Computed values

C7H5As [Pc] | rVV10 | average volume per atom 12.2 Å³/atom
silver scandium aluminum selenide (AgSc4AlSe8) [P-42m], uniaxial strain ε = +2.4% along [100] | GGA-PBEsol | me* 1.81 m₀